Simulation summary

When layer of I adatoms on the Si-terminated (112) surface of tetragonal WSi2 (1.24 nm² cell) is calculated with rev-vdW-DF2 (remark: not checked against measurements), the E_form per adsorbate (mean, 0.8 nm⁻², I2(g) reference) is -1.63 eV, the E_form per adsorbate (mean, 1.6 nm⁻², I2(g) reference) is -1.63 eV, the E_form per adsorbate (mean, 3.2 nm⁻², I2(g) reference) is -1.59 eV and the E_form per adsorbate (mean, 4.8 nm⁻², I2(g) reference) is -1.55 eV. We ran RPBE//rev-vdW-DF2 on an overlayer of NH on Si-terminated C54-phase TiSi2(111) (1.36 nm² cell) (remark: not checked against measurements; the surface itself rearranges) and found that its average formation energy per adsorbate at a coverage of 2.2 nm⁻², relative to gas-phase NH3 and H2 is -0.05 eV, its average formation energy per adsorbate at a coverage of 4.4 nm⁻², relative to gas-phase NH3 and H2 is 0.02 eV, its average formation energy per adsorbate at a coverage of 11.0 nm⁻², relative to gas-phase NH3 and H2 is 0.03 eV, its average formation energy per adsorbate at a coverage of 13.2 nm⁻², relative to gas-phase NH3 and H2 is 0.03 eV, its average formation energy per adsorbate at a coverage of 15.4 nm⁻², relative to gas-phase NH3 and H2 is 0.07 eV and its average formation energy per adsorbate at a coverage of 16.1 nm⁻², relative to gas-phase NH3 and H2 is 0.08 eV.